{"compound": "RbP", "space_group": "Pnma", "method": "r2SCAN+rVV10", "electrons per atom (filled shells, Rb 4p)": 6.0, "band centre from the Fermi level (filled shells, Rb 4p) [eV]": -12.64, "electrons per atom (filled shells, P 3p)": 3.9, "band centre from the Fermi level (filled shells, P 3p) [eV]": -3.19}
{"compound": "YMoSi", "space_group": "Pnma, #62", "method": "r2SCAN", "electrons per atom (filled shells, Y 4d)": 2.2, "band centre from the Fermi level (filled shells, Y 4d) [eV]": -1.87, "electrons per atom (filled shells, Mo 4d)": 5.3, "band centre from the Fermi level (filled shells, Mo 4d) [eV]": -1.97, "electrons per atom (filled shells, Si 3p)": 3.0, "band centre from the Fermi level (filled shells, Si 3p) [eV]": -2.56}
{"compound": "MgMnTi(PO4)3", "space_group": "Cc, #9", "method": "r2SCAN+U", "electrons per atom (filled shells, O 2p)": 5.1, "band centre from the valence band top (filled shells, O 2p) [eV]": -4.06}
{"compound": "Ca6PtAg5", "space_group": "Cmmm", "method": "r2SCAN", "electrons per atom (filled shells, Pt 5d)": 9.5, "band centre from the Fermi level (filled shells, Pt 5d) [eV]": -2.89, "electrons per atom (filled shells, Ag 4d)": 9.9, "band centre from the Fermi level (filled shells, Ag 4d) [eV]": -5.12}
{"compound": "ZrCo2Cu", "space_group": "P4/mmm, #123", "method": "r2SCAN", "electrons per atom (filled shells, Zr 4d)": 3.3, "band centre from the Fermi level (filled shells, Zr 4d) [eV]": -3.07, "electrons per atom (filled shells, Co 3d)": 7.9, "band centre from the Fermi level (filled shells, Co 3d) [eV]": -1.92, "electrons per atom (filled shells, Cu 3d)": 9.6, "band centre from the Fermi level (filled shells, Cu 3d) [eV]": -3.72}
{"compound": "Au5Ga2Sn2", "space_group": "C2/m, #12", "method": "r2SCAN", "electrons per atom (filled shells, Au 5d)": 9.6, "band centre from the Fermi level (filled shells, Au 5d) [eV]": -4.86, "electrons per atom (filled shells, Ga 4s)": 1.4, "band centre from the Fermi level (filled shells, Ga 4s) [eV]": -6.40, "electrons per atom (filled shells, Ga 4p)": 2.2, "band centre from the Fermi level (filled shells, Ga 4p) [eV]": -3.74}
{"compound": "K10Po4Se", "space_group": "I4/m, #87", "method": "r2SCAN+rVV10", "electrons per atom (filled shells, K 3p)": 6.0, "band centre from the valence band top (filled shells, K 3p) [eV]": -13.61, "electrons per atom (filled shells, Po 6p)": 5.3, "band centre from the valence band top (filled shells, Po 6p) [eV]": -0.25, "electrons per atom (filled shells, Se 4p)": 5.4, "band centre from the valence band top (filled shells, Se 4p) [eV]": -0.49}
{"compound": "Sc4GaAsSe2", "space_group": "P2/m", "method": "r2SCAN", "electrons per atom (filled shells, As 4s)": 1.6, "band centre from the Fermi level (filled shells, As 4s) [eV]": -11.29, "electrons per atom (filled shells, As 4p)": 4.1, "band centre from the Fermi level (filled shells, As 4p) [eV]": -3.10, "electrons per atom (filled shells, Se 4p)": 4.8, "band centre from the Fermi level (filled shells, Se 4p) [eV]": -4.50}
{"compound": "KInGe2Cl8", "space_group": "P-1", "method": "r2SCAN+rVV10", "electrons per atom (filled shells, K 3p)": 6.0, "band centre from the valence band top (filled shells, K 3p) [eV]": -11.81, "electrons per atom (filled shells, In 5s)": 0.8, "band centre from the valence band top (filled shells, In 5s) [eV]": -6.56, "electrons per atom (filled shells, In 5p)": 1.4, "electrons per atom (filled shells, Ge 4s)": 1.9}
{"compound": "BaSnSi2O6", "space_group": "Cmcm", "method": "r2SCAN", "electrons per atom (filled shells, Ba 5p)": 5.9, "band centre from the valence band top (filled shells, Ba 5p) [eV]": -11.17, "electrons per atom (filled shells, Sn 5s)": 1.6, "band centre from the valence band top (filled shells, Sn 5s) [eV]": -3.54, "electrons per atom (filled shells, Sn 5p)": 1.2, "band centre from the valence band top (filled shells, Sn 5p) [eV]": -2.80}
{"compound": "LaNiRhSbP", "space_group": "P4/nmm, #129", "method": "r2SCAN", "electrons per atom (filled shells, P 3p)": 3.6, "band centre from the Fermi level (filled shells, P 3p) [eV]": -4.20}
{"compound": "Cd3TeSe2", "space_group": "Fdd2, #43", "method": "r2SCAN+rVV10", "electrons per atom (filled shells, Cd 4d)": 10, "band centre from the valence band top (filled shells, Cd 4d) [eV]": -8.06, "electrons per atom (filled shells, Te 5s)": 1.9, "band centre from the valence band top (filled shells, Te 5s) [eV]": -10.58, "electrons per atom (filled shells, Te 5p)": 5.1, "band centre from the valence band top (filled shells, Te 5p) [eV]": -1.74}
{"compound": "C10H6AgNO2", "space_group": "P-1, #2", "method": "r2SCAN+rVV10", "electrons per atom (filled shells, N 2p)": 3.5, "band centre from the valence band top (filled shells, N 2p) [eV]": -4.65, "electrons per atom (filled shells, H 1s)": 0.7, "band centre from the valence band top (filled shells, H 1s) [eV]": -6.53}
{"compound": "VIrPd2", "space_group": "Ama2, #40", "method": "r2SCAN", "electrons per atom (filled shells, V 3d)": 3.7, "band centre from the Fermi level (filled shells, V 3d) [eV]": -2.30, "electrons per atom (filled shells, Ir 5d)": 7.9, "band centre from the Fermi level (filled shells, Ir 5d) [eV]": -3.40, "electrons per atom (filled shells, Pd 4d)": 9.2, "band centre from the Fermi level (filled shells, Pd 4d) [eV]": -3.59}
{"compound": "MnPd8Sn2", "space_group": "Immm", "method": "r2SCAN", "electrons per atom (filled shells, Sn 5p)": 2.5, "band centre from the Fermi level (filled shells, Sn 5p) [eV]": -3.90}
{"compound": "Cu2Au6In", "space_group": "C2/m, #12", "method": "r2SCAN", "electrons per atom (filled shells, In 5p)": 2.5, "band centre from the Fermi level (filled shells, In 5p) [eV]": -4.22}